{"compound": "MnP-type NiSi(010) surface with an annealed, randomly deposited Cl coverage of 4.4 nm⁻²", "system": "mean of 2 realizations, slab cross-section 114 Å²", "method": "r2SCAN", "mean Si-Cl bond length between added atoms and substrate [Å]": 2.10}
{"compound": "single Cl adsorbate per surface cell on the (010) surface of MnP-type RhSi", "system": "surface unit cell of area 142 Å²", "method": "r2SCAN", "mean Si-Cl bond length between added atoms and substrate [Å]": 2.10}